compound & case & method & remark & result \\
\hline
Co(iPr-dad) adsorbed on Al/Co-terminated CoAl(110) & iPr-dad: 1,4-diisopropyl-1,4-diazabutadiene & rev-vdW-DF2 & - & shortest Co–Al bond length between adsorbate and surface 2.30 Å; d$_{min}$(Co_ads-Co_surf) 2.42 Å; shortest N–Co bond length between adsorbate and surface 1.94 Å; shortest C–Co bond length between adsorbate and surface 2.09 Å; longest C-C bond length in the adsorbate 1.53 Å; cobalt–nitrogen bond length in the adsorbate 1.90 Å \\
CoCp2 adsorbed on bare AlN(10-10) & non-dissociative adsorption, θ = 1.08 nm⁻² & r²SCAN+rVV10 & partly dissociated, with a bond stretched by over 18%; a dense layer's value rather than a lone molecule's; at best metastable, as a reacted form is lower in r2SCAN+rVV10 & shortest bond from adsorbate Co to surface Al 2.48 Å; shortest bond from adsorbate C to surface Al 2.27 Å; shortest bond from adsorbate Co to surface N 2.00 Å; largest-magnitude change in Co-C bond length on adsorption (signed) 1.569 Å; maximum adsorption-induced C–C bond length change -0.033 Å; largest-magnitude change in C-H bond length on adsorption (signed) 0.025 Å \\